1. PdRu [P4/nmm]: r2SCAN mass per unit volume 12.10 g/cc, energy above the convex hull of competing phases 79 meV/atom, atomisation energy per atom 5.12 eV per atom, density of states at the Fermi level 1.00 per eV per atom
2. Ni3N [P6322], (20-21) surface, no spin: r2SCAN E$_{vac}$ − E$_F$ 4.67 eV
3. Ni$_{16}$Ho$_6$Si$_7$ [Fm-3m]: a learned potential, on a structure that the potential relaxed and DFT didn't volume of the MLFF-optimized structure without DFT optimization 13.69 Å^3/atom, MLIP formation energy (MLIP-relaxed structure, no DFT relaxation) -0.694 eV per atom, MLIP energy above competing phases (MLIP-relaxed structure, no DFT relaxation) 11 meV/atom
4. Ag$_{10}$AuTcP$_4$O$_{16}$ [I-4]: HSE06 calculated smallest direct band-gap energy E$_g$,dir 1.74 eV
5. GaZr$_2$C [P6$_3$/mmc], (10-10)-oriented surface: r2SCAN E$_{vac}$ − E$_F$ 3.34 eV
6. La$_4$O$_5$Te [I-4m2]: r2SCAN rigidity modulus 39 GPa, Young's modulus E 101 GPa
7. Ga$_2$Ti$_4$C$_3$ [R-3m]: r2SCAN bulk modulus K 158 GPa
8. InNb$_8$Na [Pmma]: r²SCAN+rVV10 elongation of the equilibrium crystal shape 1.09, degree of flatness of the equilibrium particle shape 4.87, proportion of the equilibrium particle surface occupied by the dominant facet type 72 %, average surface energy of the equilibrium crystal shape 0.80 J m⁻², formation energy of a 5 nm nanoparticle 0.236 eV per atom, particle sphericity from the Wulff construction 0.61
9. ZnHg$_{15}$Ag$_8$GdB$_7$Se$_{32}$ [P-4]: r²SCAN+rVV10 (remark: the magnetic order is undecided) magnetic moment 0.11 μ_B/atom
10. Os$_5$MnHf$_6$ [Immm], (121)-oriented surface, without spin polarization: r2SCAN E$_{vac}$ − E$_F$ 3.94 eV
11. Mn$_{23}$O$_{50}$As$_2$ [R-3]: r²SCAN+U+rVV10 rigidity modulus 35 GPa, Young's modulus E 87 GPa
12. HfBi$_{12}$O$_{20}$ [I23]: r2SCAN volume 16.4 Å^3/atom
13. SiTe2 [P21/c]: r²SCAN+rVV10 magnetic moment 0.00 μ_B/atom
14. Li2MgSe2 [P42/nmc]: r²SCAN+rVV10 volume 21.0 Å^3/atom
15. Co$_2$Ge$_3$Te [P2$_1$/c], (100)-oriented surface: r2SCAN E$_{vac}$ − E$_F$ 4.89 eV
16. TaAu$_3$Mg$_2$O$_6$ [C2/m]: HSE06 calculated smallest direct band-gap energy E$_g$,dir 2.18 eV, mass per unit volume 9.79 g/cc
17. Bi$_4$CuNiMg$_2$Y$_2$ [R3m]: HSE06+D3 mass per unit volume 8.36 g/cc, energy above the convex hull of competing phases 16 meV/atom
18. γ′-V$_2$O$_5$: HSE06 calculated E$_{gap}$ 3.05 eV; vs lab value: V2O5 (Pmmn): band gap = 2.34 eV
19. Ta$_3$Sc$_5$B$_4$C$_6$ [P3m1], (10-12)-oriented surface: r2SCAN specific surface energy 2.46 J m⁻²
20. hexagonal CoO: r2SCAN mass per unit volume 5.40 g/cc, atomisation energy per atom 4.89 eV per atom; vs lab value: CoO (Fm-3m): cohesive energy = 911.8 kJ/mol (standard enthalpy of atomisation at 298 K); CoO (cubic, Fm-3m): density = 6.45 g/cm³ (298 K)
21. AlSnF7 [Imma]: r2SCAN magnetic moment 0.00 μ_B/atom
22. Al$_3$KO$_5$ [P2$_1$2$_1$2$_1$], hydrogen interstitial: r²SCAN, against HSE06's band edges formation energy of interstitial H⁺ with the Fermi level at the valence band maximum (H$_2$ gas reference) -2.04 eV
23. AlTc$_2$Si [P4/mmm]: a learned potential, on a structure that the potential relaxed and DFT didn't volume of the MLFF-optimized structure without DFT optimization 13.35 Å^3/atom, MLIP formation energy (MLIP-relaxed structure, no DFT relaxation) -0.357 eV per atom, MLIP energy above competing phases (MLIP-relaxed structure, no DFT relaxation) 168 meV/atom
24. CuNi$_6$Ge [Fm-3m], (110)-oriented surface: r2SCAN E$_{vac}$ − E$_F$ 4.45 eV
25. Rb$_2$Si$_{10}$O$_{21}$ [P-1]: HSE06 calculated smallest direct band-gap energy E$_g$,dir 6.38 eV
26. AlFe$_4$Ti$_2$Sb [P4/mmm], (100)-oriented surface, without spin polarization: r2SCAN (remark: may be polar) specific surface energy 2.63 J m⁻²
27. TaRu$_2$Ge [I4/mmm]: r2SCAN mass per unit volume 12.85 g/cc, energy above the convex hull of competing phases 77 meV/atom, atomisation energy per atom 6.46 eV per atom, density of states at the Fermi level 0.42 per eV per atom
28. SnZr [P4/mmm]: r2SCAN mass per unit volume 7.82 g/cc, atomisation energy per atom 4.91 eV per atom, density of states at the Fermi level 0.457 per eV per atom
29. AlNdO$_3$ [Imma]: r²SCAN, without spin-orbit coupling, at 300 K electron density-of-states effective mass 0.56 m0, m*$_{DOS}$,h 4.41 m0
30. Ru$_4$Ta$_3$Li [I4/mmm], (213)-oriented surface: r2SCAN specific surface energy 2.98 J m⁻²
31. MoSi2-type Al$_2$Os: r²SCAN+rVV10 calculated E$_{gap}$ 0.47 eV
32. AuLi$_5$O$_4$ [C2/m]: r2SCAN calculated smallest direct band-gap energy E$_g$,dir 2.53 eV